compound, symmetry, theory, remark, "energy of mixing ΔE_mix (reference states: MgSe and BeSe, both in space group F-43m) [meV/atom]"
MgBeSe2, P-4m2, RPA@r2SCAN, doubtful: the cell and its end members may not have kept one structure, 79.83